{"formula": "O interstitial in low-density amorphous InGaZnO4 (5.53 g/cm³)", "case": "peroxo site, q = 0 geometry: d(O–Ga) = 1.87 Å, d(O–Zn) = 1.95 Å, d(O′–Zn) = 1.96 and 2.19 Å", "xc": "HISS", "remark": "a learned potential made the glass; not checked against measurements, and a related check on crystals missed; one site in one model; includes a lasting rearrangement of the glass", "(0/2-) level's depth below the conduction band minimum [eV]": 1.43, "(0/2-) level relative to the valence band maximum [eV]": 2.13}